First-principles data

Sn4InPd3Sr2 (#115), neutral In_i defect, 30-atom supercell, elemental reference states | PET-OMAD-S (machine-learned potential) | formation enthalpy 0.8 eV
K2SiH6 (#225), neutral F_i defect, 36-atom supercell, elemental reference states | revTPSS (remark: doubtful: it includes the strain energy of another functional's geometry) | formation enthalpy -2.8 eV
In2Ga3Sb5 (I-4m2), neutral In vacancy, 30-atom cell, from the pure elements | HSE06 (remark: doubtful: it includes the strain energy of another functional's geometry) | formation enthalpy 2.8 eV
SnPt6Nb (#123), neutral V_Pt defect (next to 4 Nb and 8 Pt), 32-atom supercell, elemental reference states | HSE06 (remark: doubtful: it includes the strain energy of another functional's geometry) | formation enthalpy 1.8 eV
ordered Hf0.5Ti0.5N (#194), neutral N_i defect, 32-atom supercell, elemental reference states | LAK (remark: doubtful: it includes the strain energy of another functional's geometry) | formation enthalpy 4.1 eV
Pt7Sc3Si4 (#2), neutral Si_Pt defect (next to 4 Si), 28-atom supercell, elemental reference states | PET-OMat-S (machine-learned potential) | formation enthalpy 2.2 eV
Cu2Ni (#164), neutral B_i defect, supercell of 27 atoms, under copper-rich conditions | PBEsol | formation enthalpy 0.6 eV
PtVNb6 (#139), neutral vanadium-on-Nb antisite defect (next to 12 Nb, 1 Pt and 1 V), 32-atom supercell, elemental reference states | r²SCAN+SOC | formation enthalpy 0.1 eV
ordered Hf0.75Zr0.25O2 (#12), neutral V_Hf defect (site 2 of 2), 36-atom supercell, elemental reference states | HSE06 | formation enthalpy 18.5 eV
Ta2VFe3 (P63/mmc), neutral Fe vacancy, 36-atom cell, from the pure elements | r2SCAN (remark: doubtful) | formation enthalpy 2.7 eV
CaAl2S2Se2 (Cccm), neutral Se vacancy, 56-atom cell, from the pure elements | PET-MAD-S 1.6 (machine-learned potential) | formation enthalpy 3.8 eV
Zn5Hg3S7Se (#156), neutral V_Zn defect (site 5 of 5), 48-atom supercell, elemental reference states | r²SCAN+D3(BJ)-ATM (remark: doubtful: it includes the strain energy of another functional's geometry) | formation enthalpy 4.1 eV
Pb7S5Se2 (#139), neutral Pb_Se defect, 28-atom supercell, elemental reference states | HSE06 (remark: doubtful: it includes the strain energy of another functional's geometry) | formation enthalpy 2.3 eV
CoScH3 (#63), neutral V_Sc defect, 40-atom supercell, elemental reference states | LDA (remark: doubtful: it includes the strain energy of another functional's geometry) | formation enthalpy 4.9 eV
YLaO3 (#156), neutral V_La defect, 30-atom supercell, elemental reference states | PBEsol | formation enthalpy 12.6 eV
Ge2Si3C2 (#8), neutral C_Ge defect (site 1 of 4), 42-atom supercell, elemental reference states | r²SCAN+SOC (remark: doubtful: it includes the strain energy of another functional's geometry) | formation enthalpy -1.4 eV
AuHf4C2S (#187), neutral Kr_i defect, 32-atom supercell, elemental reference states | MS-B86bl (remark: doubtful: it includes the strain energy of another functional's geometry) | formation enthalpy 7.5 eV
Al3Ga4As7 (#44), neutral Al_i defect, 28-atom supercell, elemental reference states | r2SCAN (remark: doubtful: it includes the strain energy of another functional's geometry) | formation enthalpy 3.7 eV
GaAl2PSb2 (P3m1), neutral Ga interstitial, 54-atom cell, from the pure elements | PET-MAD-S 1.6+D3(BJ) (machine-learned potential) | formation enthalpy 1.3 eV
ZrGaAl2 (P4/mmm), neutral Zr interstitial, 32-atom cell, from the pure elements | TM (remark: doubtful: it includes the strain energy of another functional's geometry) | formation enthalpy 2.0 eV
AgCo2Sc5 (#69), neutral V_Ag defect, 32-atom supercell, elemental reference states | vdW-DF (remark: doubtful: it includes the strain energy of another functional's geometry) | formation enthalpy 1.4 eV
Sc3RuGa3Ge2 (P31m), neutral Sc interstitial, 54-atom cell, from the pure elements | rev-vdW-DF2 (remark: doubtful: it includes the strain energy of another functional's geometry) | formation enthalpy 2.5 eV
Zr2Ge (#157), neutral V_Zr defect (11-fold site), supercell of 27 atoms, under germanium-rich conditions | AM05 (remark: doubtful: it includes the strain energy of another functional's geometry) | formation enthalpy 2.6 eV
Cd5MgS2Te4 (#1), neutral Mg_Cd defect (site 3 of 5), 24-atom supercell, elemental reference states | HSE06 (remark: doubtful: it includes the strain energy of another functional's geometry) | formation enthalpy -1.1 eV